We ran DFT (PBEsol) on rhombohedral W₅Ti₃ in R32 and found that its volume is 15.9 Å³ per atom.